Computed values

r2SCAN+U run on Ti11IrO24 [C2] finished: modulus of elasticity in shear = 63 GPa, Young's modulus of elasticity = 171 GPa